Computed values

Formula	Method	Remark	Pairing energy (positive if bound) for neutral defects [eV]
substitutional chlorine pair on neighboring S sites in opposite sublayers of substrate-free monolayer WS2 (2H phase)	rev-vdW-DF2	not checked against measurements	0.52